Simulation summary

- NaZnAs in P4/nmm, No. 129: r2SCAN+rVV10 ΔHf -0.53 eV/atom
- tetragonal MnFeAs: r2SCAN+rVV10 ΔHf -0.30 eV/atom